DFT (r2SCAN) predicts that Cs2Co3S4 (Ibam) has an elastic modulus c11 of 61.7 GPa, an elastic modulus c12 of 24.6 GPa, an elastic modulus c13 of 20.1 GPa, an elastic modulus c22 of 59.2 GPa, an elastic modulus c23 of 22.3 GPa and an elastic modulus c33 of 51.3 GPa.
DFT (r2SCAN) predicts that monoclinic Ca3Zn4In2 intermetallic (C2/m) has an elastic modulus c11 of 82.1 GPa, an elastic modulus c12 of 33.0 GPa, an elastic modulus c13 of 29.0 GPa, an elastic modulus c22 of 110 GPa, an elastic modulus c23 of 24.9 GPa and an elastic modulus c33 of 79.5 GPa.
DFT (r2SCAN) gives trigonal Sr2Ca4La intermetallic (P3m1) an elastic modulus c11 of 31.0 GPa, an elastic modulus c12 of 15.4 GPa, an elastic modulus c13 of 5.0 GPa, an elastic modulus c33 of 37.7 GPa, an elastic modulus c44 of 8.8 GPa and an elastic modulus c14 of -3.1 GPa.
DFT (r2SCAN) gives orthorhombic BaMg3Ga2 intermetallic (Immm) an elastic modulus c44 of 7.6 GPa, an elastic modulus c55 of 22.8 GPa and an elastic modulus c66 of 37.6 GPa.